Computed values

formula	system	functional	remark	result
amorphous In-Ga-Zn oxide (In:Ga:Zn = 2:1:3)	O atom (neighbours Zn at 1.90 Å (which has 4 O), Ga at 1.92 Å (4 O), Zn at 1.96 Å (4 O), In at 2.27 Å (6 O); 2.8 Å from the defect) at an O vacancy (charge +2; the missing O was bonded to 2 In and 1 Zn; nearest metals Zn at 2.4 Å, Zn at 2.6 Å, In at 2.7 Å, In at 3.0 Å and In at 3.1 Å), 1 eV broadening, energy scale calibrated to ZnO's measured peak	r2SCAN with half a core hole	not checked against measurements; a learned potential made the glass	σ_peak (O K-edge absorption, 1st of 4 peaks) 1.00 Mb; O K-edge absorption cross section at the 2nd of 4 peaks 1.19 Mb; photoabsorption cross-section σ at the 3rd of 4 O K-edge peaks 1.00 Mb; photoabsorption cross-section σ at O K-edge peak 4 of 4 0.47 Mb
low-density a-InGaZnO4 (ρ = 4.75 g/cm³)	O atom (neighbours Ga at 1.95 Å (which has 4 O), In at 2.15 Å (5 O), In at 2.16 Å (5 O), In at 2.62 Å (6 O)), sample 5, generated by quenching, no defect introduced, smeared by 1 eV, energy axis anchored to the peak position measured for ZnO	r2SCAN with half a core hole	not checked against measurements; a learned potential made the glass	σ_peak (O K-edge absorption, 1st of 2 peaks) 1.39 Mb; O K-edge absorption cross section at the 2nd of 2 peaks 0.68 Mb
amorphous Ga-Zn-O with Ga:Zn = 2:1	O atom (neighbours Ga at 1.83 Å (which has 4 O), Ga at 1.85 Å (4 O), Zn at 1.96 Å (4 O)), sample 8, generated by quenching, no defect introduced, smeared by 1 eV, energy axis anchored to the peak position measured for ZnO	r2SCAN with half a core hole	not checked against measurements; a learned potential made the glass	σ_peak (O K-edge absorption, 1st of 2 peaks) 1.06 Mb; O K-edge absorption cross section at the 2nd of 2 peaks 1.02 Mb
amorphous Ga2O3 (a-Ga2O3)	O atom (neighbours Ga at 1.83 Å (which has 4 O), Ga at 1.93 Å (5 O), Ga at 1.97 Å (4 O); 3.03 Å from the defect) at an O vacancy (charge 0; the missing O was bonded to 3 Ga; nearest metals Ga at 1.4 Å, Ga at 1.7 Å, Ga at 2.3 Å, Ga at 3.3 Å and Ga at 3.4 Å), broadened by 1 eV, energy scale aligned to the experimental peak of ZnO	LAK with a full core hole on r2SCAN geometries	not checked against measurements; a learned potential made the glass; includes a lasting rearrangement of the glass	σ_peak (O K-edge absorption, 1st of 2 peaks) 0.99 Mb; O K-edge absorption cross section at the 2nd of 2 peaks 1.06 Mb
amorphous Ga-Zn-O with Ga:Zn = 5:1	O atom (neighbours Ga at 1.83 Å (which has 4 O), Ga at 1.96 Å (5 O), Ga at 1.97 Å (5 O)), sample 7, generated by quenching, no defect introduced, smeared by 1 eV, energy axis anchored to the peak position measured for ZnO	LAK with a full core hole on r2SCAN geometries	not checked against measurements; a learned potential made the glass	σ_peak (O K-edge absorption, 1st of 2 peaks) 1.00 Mb; O K-edge absorption cross section at the 2nd of 2 peaks 0.76 Mb
amorphous In-Ga-O with In:Ga = 2:1	O atom (neighbours Ga at 1.83 Å (which has 4 O), In at 2.12 Å (6 O), In at 2.18 Å (6 O)), sample 1, generated by quenching, no defect introduced, smeared by 1 eV, energy axis anchored to the peak position measured for ZnO	LAK with a full core hole on r2SCAN geometries	not checked against measurements; a learned potential made the glass	σ_peak (O K-edge absorption, 1st of 2 peaks) 0.91 Mb; O K-edge absorption cross section at the 2nd of 2 peaks 0.92 Mb
amorphous mixed oxide of indium, gallium and zinc in the atomic proportions 3:1:2	O atom (neighbours Ga at 1.86 Å (which has 4 O), Zn at 1.86 Å (4 O), In at 2.18 Å (6 O)), sample 6, generated by quenching, no defect introduced, smeared by 1 eV, energy axis anchored to the peak position measured for ZnO	r2SCAN with a full core hole	not checked against measurements; a learned potential made the glass	σ_peak (O K-edge absorption, 1st of 3 peaks) 1.15 Mb; O K-edge absorption cross section at the 2nd of 3 peaks 0.78 Mb; photoabsorption cross-section σ at the 3rd of 3 O K-edge peaks 0.37 Mb